DFT results

chalcopyrite copper indium telluride, -2.25% [001] uniaxial strain by r²SCAN → strain-induced change in total energy 1.804 meV per atom, σ_uniaxial (tensile > 0) -0.816 GPa
cubic MnCo2In in Fm-3m, no. 225 by PBEsol (remark: without LO-TO splitting) → highest phonon wavenumber at q = 0 (without LO–TO splitting) 250 cm-1
orthorhombic CsRb2CdF5 in Immm, no. 71, -2.25% (100) biaxial strain, out-of-plane dimension fixed by PBEsol (remark: doubtful) → reciprocal of the direction-averaged inverse hole effective mass 1.892 m0
monoclinic C14H24Si2 in C2/m, no. 12 by r2SCAN+rVV10 (remark: doubtful) → reciprocal of the direction-averaged inverse hole effective mass 2.716 m0
trigonal NaAg2TlSe2 in P-3m1, no. 164 by HSE06 → average volume per atom 25.0 A^3/atom
tetragonal Hf2AuAl in I4/mmm, no. 139 by PBEsol → B_0 137 GPa
Bi2O2ClBr, free-standing 2D crystal, strained +2% along both in-plane axes by LDA → electron affinity (EA) 5.09 eV
Mn3Sn in Fm-3m, -4.5% uniaxial strain along [001] by OFR2 (remark: not the ground state) → net spin moment 1.75 μ_B/atom
orthorhombic Rh5Sn3 in Cmmm, no. 65 by PET-MAD-S 1.6 (machine-learned potential) → min. optical phonon freq. at Γ (imag. as negative) 43.90 cm-1
PbMg2ZnTe4 in Pmm2 by PET-OMat-S (machine-learned potential) (remark: doubtful: the cell is unstable against strain in DFT) → B_0 31 GPa
monoclinic Ba2Li2HfS5 in C2/m, no. 12 by PET-MAD-S 1.6 (machine-learned potential) → B_0 46 GPa
monoclinic SrPb2SnTe3S in Pm, no. 6, +2% [100] uniaxial strain by r²SCAN → strain-induced change in total energy 1.250 meV per atom, σ_uniaxial (tensile > 0) 0.604 GPa